| compound | symmetry | case | functional | result |
|---|---|---|---|---|
| cubic Sc₂Cr₃O₁₂ (scandium chromate) | P2₁3, no. 198 | - | r2SCAN | cell volume per atom 17.4 Å3/atom |
| elpasolite Cs₂NaInF₆ | - | - | HSE06 | static dielectric constant κ 7.4 |
| cubic LiRhPtAl | F4̄3m, no. 216 | - | PBEsol | cell volume per atom 12.7 Å3/atom |
| rhombohedral Th₃ScSn₃Bi | R3m, no. 160 | - | r2SCAN | cell volume per atom 31.6 Å3/atom |
| cubic CsKNaBi | F4̄3m, no. 216 | temperature: 300 | PET-OMAD, anharmonic (SCPH), static frequency at 300 K (on a structure that the potential relaxed and DFT didn't) | static ω(Γ) of the lowest optical branch at T = 300 K (SCPH, MLIP) 55 1/cm |
| orthorhombic Ba₅H₂O₂I₄ | Cmcm, no. 63 | gap: G0W0, wavelength: 355, thickness: 500 | r²SCAN+rVV10 with independent particles and G0W0's gap, at 355 nm | refractive index at 355 nm (for photon energies below the direct gap) 2.04; refractive-index anisotropy Δn at 355 nm (when below the direct energy gap) 0.018 |
| trigonal Ta₃SeBr₇ | P3m1, no. 156 | - | r²SCAN+rVV10 | mass density 6.95 g cm⁻³; energy above the lowest-energy combination of other phases -34 meV atom⁻¹; cohesive energy per atom 4.51 eV atom⁻¹ |
| cubic Na₃N (sodium nitride) | Pm3̄m, no. 221 | - | B3LYP | magnetic moment per atom 0.00 μ_B/atom |
| Tc2Rh3 | R-3m | - | r2SCAN | mass density 12.04 g cm⁻³; energy above the lowest-energy combination of other phases 99 meV atom⁻¹; cohesive energy per atom 5.86 eV atom⁻¹; DOS at the Fermi level 1.27 per eV per atom |
| Sr7W4O19 | C2 | - | r2SCAN | magnetic moment per atom 0.00 μ_B/atom |
| tetragonal Th₂N₂I | I4/mmm, no. 139 | - | r2SCAN | largest atomic magnetic moment 0.09 μ_B; magnetization 0.10 T; Fermi-level spin polarization magnitude 70 %; ferromagnetic stabilization energy relative to the lowest competing magnetic order 81 meV per magnetic atom |
| orthorhombic Nd₃TaO₇ | Cmcm, no. 63 | - | r2SCAN | bulk modulus K 141 GPa |
| tetragonal Tl₂MgSe₂ | P4̄m2, no. 115 | - | r²SCAN+rVV10 | magnetic moment per atom 0.00 μ_B/atom |
| orthorhombic PbSnF₄ (lead tin fluoride) | Aem2, no. 39 | - | r²SCAN+rVV10, at 0 K, by one route | Ps 25.6 μC/cm² |
| trigonal MgZn₅O₆ | P31m, no. 157 | - | r2SCAN | mass density 5.24 g cm⁻³; energy above the lowest-energy combination of other phases 16 meV atom⁻¹; cohesive energy per atom 4.02 eV atom⁻¹ |
| trigonal RbCaIrH₆ | P3m1, no. 156 | wavelength: 1064 | at 1064 nm, r²SCAN carried to HSE06's gap by Miller's rule | effective nonlinear optical coefficient at 1064 nm maximized over phase-matching directions 3.19 pm/V; d_eff²/n³ for phase-matched SHG at 1064 nm 1.81 pm²/V²; powder SHG coefficient at 1064 nm 2.66 pm/V; maximum SHG coefficient d for parallel pump and harmonic polarizations at 1064 nm 3.79 pm/V |